Calculated properties

decomposition of Al(CH$_{3}$)$_{2}$Cl* to Al(CH$_{3}$)Cl* + CH$_{3}$* on the (110) face of IrAl terminated by both aluminum and iridium and carrying 3.9 Al adatoms per square nanometer, 1.02 nm² cell
functional: RPBE//rev-vdW-DF2
remark: the saddle is mainly another motion than the bond's breaking; the clean surface's value is doubtful; further bonds break past the saddle
ΔE$_{TS}$ relative to the clean surface (gas-phase reference for both): 0.16 eV

Sc/F co-doped SrZrO$_{3}$ perovskite (1 Sc replacing Zr and 1 F replacing O per 8 f.u.), lowest arrangement found, stress-free, space group P1, pseudocubic axes a ≤ b ≤ c
functional: PBEsol on r2SCAN+rVV10 geometries
remark: not checked against measurements
mean Born dynamical charge of fluorine in the a direction: -1.31 e
mean Born charge of fluorine in the b direction: -1.21 e
avg. F Born effective charge (BEC, cc component): -2.30 e

aqueous conversion of [Co(NH2OH)3(H2O)3]²⁺ (octahedral, quartet, ligand bound by 1 O on N and 2 amine N, protonated at O on N ×2 and amine N) to [Co(NH2OH)3(H2O)3]²⁺ (octahedral, doublet, ligand bound by 3 amine N, protonated at O on N ×3), ligand, in any protonation state: hydroxylamine
functional: ωB97M-V/SMD//B3LYP-D4 with 12 explicit outer waters and a learned potential's vibrations
remark: not checked against measurements; unsure by about 10 kJ/mol
standard Gibbs energy difference (products − reactants) at 25 °C: 48.0 kJ mol⁻¹

amorphous InGaZnO4 of low density (4.75 g/cm³), O atom (of a hydroxyl; neighbours Ga at 1.91 Å (which has 4 O), Zn at 1.93 Å (3 O); H at 0.994 Å; 0.99 Å from the defect) at two interstitial H from a split H2 (charge 0; as one H on metal and a hydroxyl; the metals nearest to either H are Zn at 1.6 Å, Ga at 2.5 Å, Zn at 2.5 Å, Ga at 3.2 Å and In at 3.7 Å)
functional: r2SCAN ΔSCF
remark: a learned potential made the glass
ΔE$_{B}$(O 1s) with respect to the pristine-film O average: 1.81 eV